According to GGA-PBE, SnSi3C2Ge2 [P3m1] has a density of states within about 0.2 eV of the Fermi level of 0.220 states/eV per atom.
At the r²SCAN level, tetragonal Zr2Nb3C2N3 [I4mm, No. 107] (-1.5% biaxial strain in the (100) plane) shows a density of states within about 0.2 eV of the Fermi level of 0.358 states/eV per atom, an energy relative to the unstrained cell of 9.128 meV/atom and a mean in-plane stress, positive in tension of -7.890 GPa.
At the GGA-PBE level, monoclinic Ce2Pt2CdPb [Cm, No. 8] (+3% biaxial strain in the (001) plane) (remark: doubtful: the average over energy may be far from the value at the Fermi level itself, and can even change the other way) shows a density of states within about 0.2 eV of the Fermi level of 2.299 states/eV per atom and a spin polarisation near the Fermi level of 68.25 %.
According to LDA, monoclinic Ti4CN3 [C2/m, No. 12] has a density of states within about 0.2 eV of the Fermi level of 0.351 states/eV per atom.